| Formula | Symmetry | Case | Theory | Remark | Computed band gap [eV] |
|---|---|---|---|---|---|
| MoZn₃(0001) surface | P6₃/mmc, no. 194 | 4.4 Å thick | DFT-r2SCAN | - | 0.00 |
| RuYZn₂ | I4/mmm, no. 139 | - | OFR2 | - | 0.00 |
| SeZr | P6₃/mmc, no. 194 | - | HISS+SOC | - | 0.00 |
| CGe₄Sn₃ | P3m1, no. 156 | - | DFT-HSE06 | - | 0.00 |
| CoRu₅(101̄0) surface | R32, no. 155 | 6.6 Å thick | DFT-HSE06 | - | 0.00 |
| TiIn3 | I4/mmm | (100) surface, 6.2 Å film | DFT-HSE06 | - | 0.00 |
| B₂Ca₂O₇Si(100) surface | P4̄2₁m, no. 113 | 3.5 Å thick | GW (G₀W₀@r2SCAN) | doubtful | 7.41 |
| WAgCu | I4mm | (110) surface, 13.5 Å film | HSE12 | - | 0.00 |